First-principles data

[VASP (PBEsol with hybrid band edges)] Na-doped Cu₂O (10^15 cm⁻³) grown at 670 °C with an anion share of 0.4: acceptor level = 0.145 eV
[VASP (PBEsol)] aluminum-doped GeO₂ with a dopant concentration of 10^15 cm⁻³, annealed at 1000 °C after growth at 1200 °C, an anion share of 0.9 and a hydrogen partial pressure of 10^0 bar (remark: hydrogen from H2 or its compound with the anion, whichever gives it the lower chemical potential): acceptor level = 0.112 eV
[our DFT code (r²SCAN)] CuGaSe₂ grown in a hydrogen ambient (10^−2 bar, 350 °C, anion share 1, Cu share 0.6) with Li at a doping level of 10^18.5 cm⁻³ and given a post-growth anneal at 350 °C: acceptor level = 0.0408 eV, log10 of the compensating charge per cm³ = 17.74
[HSE06 with charged-cell correction] Nb-doped WS₂ (10^18.15 cm⁻³) grown at 575 °C with an anion share of 0.7: acceptor level = 0.177 eV
[VASP (PBEsol)] CuScO₂ grown in a hydrogen ambient (10^−1.5 bar, 510 °C, anion share 0.53, Cu share 1) with Mg at a doping level of 10^18 cm⁻³ and given a post-growth anneal at 510 °C (remark: hydrogen from H2 or its compound with the anion, whichever gives it the lower chemical potential): acceptor level = 0.256 eV
[VASP (PBEsol with hybrid band edges)] GeO₂–SnO₂ alloy (5% SnO₂) doped with In to 10^15 cm⁻³, grown at 800 °C, anion share 1 and a hydrogen partial pressure of 10^−1 bar, with a post-growth anneal at 750 °C (remark: hydrogen from H2 or its compound with the anion, whichever gives it the lower chemical potential): acceptor level = 0.118 eV
[HSE (33% exact exchange) with PBEsol spin-orbit shift] AlSb–GaSb alloy (30% GaSb) doped with Be to 10^20.35 cm⁻³, grown at 700 °C, anion share 0.6 and a hydrogen partial pressure of 10^−3 bar, with a post-growth anneal at 350 °C: acceptor level = 0.0242 eV
[VASP (PBEsol with hybrid band edges)] AlN with 2% GaN, doped with 10^15.5 cm⁻³ Mg, grown at 1275 °C with anion share 1 and 10^0 bar of hydrogen, annealed at 1275 °C (remark: hydrogen from H2 or its compound with the anion, whichever gives it the lower chemical potential): acceptor level = 1.20 eV
[VASP (PBEsol with hybrid band edges)] GeO2 with 45% SnO2, doped with 10^15.85 cm⁻³ Al, grown at 1000 °C with anion share 0.66 and 10^−4 bar of hydrogen (remark: hydrogen from H2 or its compound with the anion, whichever gives it the lower chemical potential): acceptor level = 0.632 eV
[HSE (33% exact exchange) with charged-cell correction] Na-doped SnS (10^19.7 cm⁻³) grown at 500 °C with an anion share of 1: acceptor level = 0.00140 eV
[HSE (25% exact exchange, 33% in cubic BN)] Be-doped BP (10^19.6 cm⁻³) grown at 1100 °C with an anion share of 0: acceptor level = 0.0820 eV
[HSE (33% exact exchange) with charged-cell correction] GaAs, doped with 10^19.8 cm⁻³ Mg, grown at 1000 °C with anion share 0.72: acceptor level = 0.0209 eV